Calculated properties

| Formula | Case | Functional | Remark | Transition-state level on the energy profile, with the gas-phase reactant as zero [eV] |
|---|---|---|---|---|
| dissociation of adsorbed N₂H₄ to adsorbed NH₂NH and H on Mo(110) with 2.3 preadsorbed acetylacetonate ligands per nm² | 1.75 nm² cell, acac: acetylacetonate | rev-vdW-DF2 | this method missed its lab check on clean surfaces' barriers; the layer has a lower arrangement that the search missed; any barrier to entering the layer is left out | -0.79 |
| elementary step Rh(acac)3* → Rh(acac)2* + acac* on Rh(111) with 5.7 CO nm⁻² preadsorbed | 1.57 nm² cell, acac: acetylacetonate | r2SCAN+rVV10//rev-vdW-DF2 | the same calculation in rev-vdW-DF2 missed its lab check on clean surfaces' barriers; the saddle has no imaginary mode on a rigid slab; any barrier to entering the layer is left out; DFT didn't follow the whole path; the slab's lower magnetic state isn't used | -1.98 |
| tmm ligand loss from adsorbed Ru(tmm)(CO)₃, giving Ru(CO)₃* + tmm* on Ru(101̄5) precovered with 8.9 O per nm² | 1.69 nm² cell, tmm: trimethylenemethane | optB88-vdW//rev-vdW-DF2 | the same calculation in rev-vdW-DF2 missed its lab check on clean surfaces' barriers; the layer has a lower arrangement that the search missed; the layer rearranges into a higher form than its reference, and a lower one may exist; the search may have missed a lower arrangement of the layer | -1.67 |
| decomposition of surface-bound N₂H₄ to surface-bound NH₂NH and H on Ir(211) with 1.8 coadsorbed CH₂CHCH₂ per nm² | slab area 1.09 × 10⁻¹⁴ cm² per cell | r2SCAN+rVV10//rev-vdW-DF2 | the same calculation in rev-vdW-DF2 missed its lab check on clean surfaces' barriers; any barrier to entering the layer is left out | -1.22 |